At the DFT-HSE06 level, MgBe2(PO4)2 [P-4] shows a computed direct gap Eg^dir of 7.89 eV, a ρ of 2.70 g/cm^3 and a formation energy with respect to competing phases of 45 meV atom⁻¹.
According to DFT-r2SCAN, Ca3Pa2Si10 [R-3m] has a maximum local magnetic moment of 0.66 μ_B, a saturation magnetization of 0.00 T, an absolute value of the spin polarization at EF of 0.0 % and an energy of the lowest non-ferromagnetic order relative to the ferromagnetic state of -8 meV per magnetic atom.
At the DFT-PBE level, YCu2BS4 [I-42m] shows a computed direct gap Eg^dir of 0.08 eV.
At the DFT-r2SCAN level, CoNi2Be7 [P4/mmm] shows a volume of 8 A^3/atom.
At the DFT-r2SCAN level, GdRu2Si2 [I4/mmm] shows a ρ of 8.25 g/cm^3, a formation energy with respect to competing phases of -170 meV atom⁻¹, an E_coh of 6.13 eV atom⁻¹ and a density of states at the Fermi energy of 0.46 per eV per atom.
According to DFT-r2SCAN, Ti2Ru4GeSi [P4/mmm] has a bulk modulus of 258 GPa.
According to rev-vdW-DF2, CsTlCl3 [Fm-3m] has a computed VBM–CBM gap of 0.8 eV. As measured, CsTlCl3 (perovskite) has an optical gap of 2.5 eV (approximate).
At the DFT-r2SCAN level, Fe3NiP4 [Pm] shows a ρ of 6.30 g/cm^3, a formation energy with respect to competing phases of 32 meV atom⁻¹, an E_coh of 4.45 eV atom⁻¹ and a density of states at the Fermi energy of 0.26 per eV per atom.
According to DFT-HSE06, AuBr [P42/ncm] has a computed direct gap Eg^dir of 2.53 eV.
At the DFT-r2SCAN level, Ta2NiC2 [Immm] shows a bulk modulus of 306 GPa.
At the DFT-r2SCAN level, Pt2ZrSi [Cmcm] shows a ρ of 13.13 g/cm^3, a formation energy with respect to competing phases of 0 meV atom⁻¹, an E_coh of 6.57 eV atom⁻¹ and a density of states at the Fermi energy of 0.37 per eV per atom.
At the r2SCAN0 level, scheelite-type LiLuF4 shows a computed VBM–CBM gap of 11.4 eV. When it is measured, the band gap is 11.0 eV (scheelite).